Calculated properties

When an In atom (bonded to 5 O and 1 H; to 6 O without the defect; 2.18 Å from the defect) at an O vacancy holding one H (charge +1; as H on metal; the missing O was bonded to 2 In and 1 Ga; nearest metals Ga at 1.8 Å, In at 2.2 Å, In at 3.0 Å, Ga at 3.7 Å and Ga at 3.7 Å) in amorphous InGaZnO4 is calculated with HSE06 on r2SCAN geometries (remark: such values missed their lab check, which had only other elements; a learned potential made the glass), the ¹¹⁵In C_Q is -338 MHz.